Simulation summary

Crystal & Space group & Case & Method & Remark & Result \\
\hline
Re₂O₇ & P2₁/m, no. 11 & (100) face & r²SCAN & perhaps lowered by a distortion & surface energy per unit area 0.07 J/m^2 \\
stibiocolumbite (NbSbO₄) & - & - & r2SCAN for the defects, against the other code's G0W0 band edges & - & n-type Fermi-level limit below the G₀W₀ conduction band edge 0.91 eV \\
CoCdS₂ & I-42d, no. 122 & - & r2SCAN+rVV10 & - & mean atomic volume 21.1 Å³/atom \\
SnRh₄Co₄Mn₄Sb₃ & Cmmm, no. 65 & neutral Co vacancy & r²SCAN & - & ΔM_tot per vacancy -2.88 μ_B \\
AlCaLiN₂ & P2₁/c, no. 14 & - & r²SCAN & - & ρ 2.98 g/cm³; decomposition energy (negative if stable) -23 meV per atom; cohesive energy 4.59 eV/atom \\
orthorhombic Mo₃Cr₂O₁₂ & - & (100) face, slab: large & the study of adsorption in HSE06+D4 (starting from r2SCAN's structures) & - & ΔE_O* (HSE06+D4) 2.80 eV \\
Ba2OsO6 & Fm-3m & - & GGA-PBEsol & - & ρ 6.95 g/cm³; decomposition energy (negative if stable) 47 meV per atom \\
SrLaO2(O2) & Cm & - & r²SCAN & - & mean atomic volume 16.6 Å³/atom \\
AlTi₃GeSi₄ & Cmcm, no. 63 & (010) face & r²SCAN & - & surface energy per unit area 1.62 J/m^2 \\
Au₈PdRh₆Ru₉ & P-62m, no. 189 & - & r²SCAN & - & E_f 0.04 eV/atom \\
Pr₂TeSe₂ & Pnma, no. 62 & - & r²SCAN & 4f moments left out & magnetic moment 0.00 Bohr magnetons per atom \\
Al₃MnNbSc & P6₃mc, no. 186 & - & r²SCAN & - & shear modulus G 89 GPa; Young's modulus 212 GPa \\